With PBE, we obtain for SiGe (P6_3/mmc, no. 194) a near-Fermi-level density of states (DOS, window half-width ≈ 0.2 eV) of 0.371 states/eV per atom and a ΔE relative to I-4m2 of 330.1 meV/atom. With rigid-ion Morse (force field), we obtain for Mg2Zn3O5 (Imm2) (-0.5% biaxial strain in the (010) plane) a volume per atom of 12 Å3/atom.